First-principles data

Cu2AgAl3 (P4/mmm) | DFT (PBEsol) (remark: doubtful) | intraband plasma frequency ω_p (E ∥ c) 7.957 eV | ρλ figure of merit for c-axis transport 7.751 10⁻¹⁶ Ω m²
Pt-Au-Ag compound PtAuAg2 (P-6m2, hexagonal) | DFT (PBEsol) (remark: doubtful) | intraband plasma frequency ω_p (E ∥ c) 6.116 eV